Relaxed structures from a DFT study of one Ne atom on free-standing monolayer 1H-MoS2 with two S vacancies, one in each face and as close as they can be

They can include metastable forms, forms that only their symmetry keeps from distorting, and reference structures, such as a clean host or a free molecule. Many lattices were held, and may come from another functional. Learned potentials proposed many of the starting structures, and made any amorphous part.

A sheet (27 Mo, 1 Ne and 52 S atoms), relaxed in r2SCAN+rVV10:
80
Lattice="14.2902 8.2505 0 -14.2902 8.2505 0 0 0 17" pbc="T T F"
S -1.541 2.634 4.937
S 1.541 2.633 4.938
S -4.752 2.744 4.935
S 4.752 2.743 4.936
S -9.56 5.52 4.94
S -6.358 5.504 4.938
S -3.165 5.469 4.936
S 0 5.461 4.94
S 3.165 5.469 4.937
S 6.358 5.504 4.937
S 9.56 5.519 4.938
S -1.587 8.242 4.938
S 1.587 8.242 4.938
S -11.239 8.268 4.938
S -7.971 8.257 4.937
S -4.763 8.25 4.94
S 4.763 8.25 4.94
S 7.971 8.257 4.935
S 11.239 8.268 4.936
S -6.345 11.005 4.937
S -3.153 11.025 4.936
S 0 11.013 4.935
S 3.154 11.025 4.936
S 6.344 11.005 4.938
S -1.51 13.85 4.936
S 1.511 13.85 4.937
Mo -1.422 0.82 6.491
Mo 1.422 0.821 6.493
Mo -3.155 3.623 6.492
Mo 0 3.602 6.492
Mo 3.155 3.623 6.493
Mo -6.349 3.666 6.493
Mo 6.349 3.666 6.492
Mo -11.171 6.449 6.493
Mo -7.959 6.425 6.493
Mo -4.757 6.406 6.493
Mo -1.584 6.396 6.493
Mo 1.584 6.396 6.493
Mo 4.757 6.406 6.493
Mo 7.959 6.424 6.491
Mo 11.171 6.449 6.49
Mo -9.575 9.171 6.493
Mo -6.364 9.167 6.493
Mo -3.169 9.178 6.492
Mo 0 9.169 6.493
Mo 3.169 9.178 6.493
Mo 6.364 9.167 6.492
Mo 9.575 9.171 6.491
Mo -4.747 11.931 6.491
Mo 4.747 11.931 6.493
Mo -1.561 11.957 6.492
Mo 1.56 11.957 6.492
Mo -0.001 14.86 6.491
S -1.541 2.632 8.047
S 1.54 2.633 8.048
S -4.752 2.743 8.049
S 4.752 2.744 8.049
S -9.561 5.52 8.046
S -6.358 5.504 8.048
S -3.165 5.468 8.049
S 0 5.461 8.046
S 3.166 5.469 8.049
S 6.359 5.504 8.047
S 9.561 5.52 8.044
S -1.587 8.243 8.048
S 1.587 8.243 8.048
S -11.24 8.268 8.048
S -7.971 8.257 8.049
S -4.763 8.25 8.045
S 4.764 8.25 8.045
S 7.972 8.257 8.048
S 11.24 8.267 8.046
S -6.344 11.005 8.047
S -3.153 11.026 8.048
S 0 11.014 8.049
S 3.153 11.025 8.049
S 6.345 11.004 8.048
S -1.511 13.851 8.046
S 1.509 13.85 8.047
Ne -1.458 15.654 12.065

A sheet (27 Mo, 1 Ne and 52 S atoms), relaxed in r2SCAN+rVV10:
80
Lattice="14.2902 8.2505 0 -14.2902 8.2505 0 0 0 17" pbc="T T F"
S -1.541 2.635 5.895
S 1.541 2.635 5.895
S -4.752 2.744 5.894
S 4.752 2.744 5.894
S -9.56 5.52 5.898
S -6.358 5.504 5.896
S -3.165 5.47 5.895
S 0 5.463 5.898
S 3.165 5.469 5.895
S 6.358 5.504 5.896
S 9.56 5.52 5.898
S -1.587 8.243 5.896
S 1.588 8.243 5.896
S -11.239 8.268 5.895
S -7.971 8.258 5.895
S -4.763 8.251 5.899
S 4.764 8.251 5.899
S 7.971 8.258 5.895
S 11.239 8.268 5.895
S -6.345 11.005 5.896
S -3.153 11.026 5.895
S 0 11.014 5.894
S 3.154 11.026 5.895
S 6.345 11.005 5.896
S 1.511 13.85 5.895
S -1.51 13.85 5.895
Mo -1.421 0.821 7.448
Mo 1.421 0.821 7.448
Mo -11.171 6.45 7.45
Mo 11.171 6.45 7.45
Mo 0 14.861 7.448
Mo -3.154 3.624 7.451
Mo 0 3.603 7.45
Mo 3.155 3.624 7.451
Mo -6.349 3.666 7.451
Mo 6.349 3.666 7.451
Mo -7.959 6.425 7.451
Mo -4.757 6.407 7.451
Mo -1.584 6.397 7.451
Mo 1.585 6.397 7.451
Mo 4.757 6.406 7.451
Mo 7.959 6.425 7.451
Mo -9.575 9.171 7.451
Mo -6.364 9.168 7.451
Mo -3.169 9.179 7.451
Mo 0 9.17 7.451
Mo 3.169 9.179 7.451
Mo 6.364 9.168 7.451
Mo 9.575 9.171 7.451
Mo -4.747 11.931 7.451
Mo 4.747 11.931 7.451
Mo -1.56 11.958 7.451
Mo 1.561 11.958 7.451
S -1.539 2.632 9.005
S 1.54 2.632 9.005
S -4.751 2.744 9.008
S 4.752 2.744 9.008
S -9.561 5.521 9.003
S -6.358 5.504 9.006
S -3.165 5.469 9.008
S 0 5.461 9.004
S 3.165 5.469 9.007
S 6.358 5.504 9.006
S 9.561 5.521 9.003
S -1.587 8.243 9.006
S 1.587 8.243 9.007
S -11.241 8.269 9.005
S -7.972 8.258 9.007
S -4.763 8.251 9.004
S 4.764 8.251 9.004
S 7.972 8.258 9.007
S 11.241 8.268 9.004
S -6.345 11.006 9.006
S -3.153 11.026 9.007
S 0 11.015 9.008
S 3.154 11.026 9.007
S 6.345 11.006 9.006
S -1.509 13.852 9.005
S 1.51 13.852 9.005
Ne -0.024 16.471 11.106

A sheet (27 Mo, 1 Ne and 52 S atoms), relaxed in r2SCAN+rVV10:
80
Lattice="14.2902 8.2505 0 -14.2902 8.2505 0 0 0 17" pbc="T T F"
Ne 0.029 0.042 5.902
S -1.539 2.632 7.988
S 1.54 2.633 7.988
S -4.751 2.744 7.984
S 4.752 2.744 7.984
S -9.561 5.521 7.988
S -6.358 5.505 7.985
S -3.165 5.469 7.984
S 0 5.461 7.988
S 3.166 5.469 7.984
S 6.359 5.505 7.985
S 9.562 5.521 7.988
S -1.587 8.243 7.985
S 1.588 8.243 7.985
S -11.241 8.269 7.988
S -7.972 8.258 7.984
S -4.763 8.251 7.987
S 4.764 8.251 7.988
S 7.973 8.258 7.984
S 11.242 8.269 7.988
S -6.344 11.006 7.985
S -3.153 11.027 7.984
S 0 11.016 7.983
S 3.154 11.027 7.984
S 6.345 11.006 7.985
S -1.509 13.854 7.987
S 1.509 13.854 7.988
Mo -1.421 0.821 9.545
Mo 1.421 0.821 9.545
Mo -3.154 3.624 9.541
Mo 0 3.603 9.542
Mo 3.155 3.625 9.541
Mo -6.349 3.667 9.54
Mo 6.35 3.667 9.54
Mo -7.959 6.426 9.54
Mo -4.757 6.407 9.54
Mo -1.584 6.397 9.54
Mo 1.585 6.397 9.54
Mo 4.758 6.407 9.54
Mo 7.959 6.426 9.541
Mo -11.17 6.451 9.542
Mo 11.171 6.45 9.542
Mo -9.575 9.172 9.541
Mo -6.364 9.168 9.54
Mo -3.169 9.179 9.54
Mo 0 9.171 9.54
Mo 3.169 9.179 9.54
Mo 6.364 9.168 9.54
Mo 9.575 9.172 9.541
Mo -4.747 11.932 9.54
Mo 4.747 11.932 9.54
Mo -1.56 11.958 9.54
Mo 1.561 11.958 9.54
Mo 0 14.861 9.545
S -1.541 2.635 11.098
S 1.541 2.635 11.098
S -4.752 2.745 11.097
S 4.753 2.745 11.098
S -9.559 5.52 11.094
S -6.358 5.505 11.095
S -3.165 5.47 11.096
S 0 5.463 11.093
S 3.166 5.47 11.097
S 6.359 5.505 11.095
S 9.56 5.52 11.094
S -1.587 8.244 11.095
S 1.588 8.244 11.095
S -11.238 8.269 11.098
S -7.971 8.258 11.097
S -4.763 8.251 11.093
S 4.764 8.252 11.093
S 7.972 8.258 11.097
S 11.239 8.269 11.098
S -6.344 11.006 11.095
S -3.153 11.026 11.096
S 0 11.015 11.097
S 3.154 11.026 11.096
S 6.345 11.006 11.095
S -1.511 13.85 11.098
S 1.511 13.85 11.097
